DFT results

At the r2SCAN level, CeCu₂Ge₂ [I4/mmm] shows a magnetic moment of 0.00 μB/atom.
At the r2SCAN level, Gd2W2O9 [P21/c] shows an elastic tensor component C$_{11}$ of 255 GPa, an elastic tensor component C$_{12}$ of 99.1 GPa, an elastic tensor component C$_{13}$ of 92.6 GPa, an elastic tensor component C$_{22}$ of 213 GPa, an elastic tensor component C$_{23}$ of 65.2 GPa and an elastic tensor component C$_{33}$ of 221 GPa.
According to r2SCAN, tetragonal GaNiSrGe$_2$ [I-4m2] has a Sr 4d partial density of states at the Fermi level per eV per Sr atom of 0.28, a Ni 3d partial density of states at the Fermi level per eV per Ni atom of 0.52, a Ga 4s partial density of states at the Fermi level per eV per Ga atom of 0.057, a Ga 4p partial density of states at the Fermi level per eV per Ga atom of 0.087, a Ge 4s partial density of states at the Fermi level per eV per Ge atom of 0.035 and a Ge 4p partial density of states at the Fermi level per eV per Ge atom of 0.22.
According to r2SCAN, tetragonal Rh$_5$Ni$_2$Fe [I4/mmm] has an electronic DOS at the Fermi energy of 0.95 per eV per atom.
At the r2SCAN level, hexagonal TaBaS$_3$ [P6$_3$/mmc] shows a hyperbolic bandwidth of 0.48 eV and a mean imaginary part of the interband dielectric function from 800 to 2500 nm of 3.9.
According to r2SCAN, orthorhombic HgCaLi [Cmcm] has a worst-axis ρ$_{0λ}$ of 29.2 ×10⁻¹⁶ Ω m².
At the r2SCAN level, orthorhombic Ho$_2$CaS$_4$ [Pnma] shows a heat of formation of -2.43 eV atom⁻¹.
At the r2SCAN level, Pt2MnAl [P4/mmm] shows a mean net atomic charge of Pt from Bader analysis of -1.49 e, a mean net atomic charge of Mn from Bader analysis of 0.95 e and a mean net atomic charge of Al from Bader analysis of 2.03 e.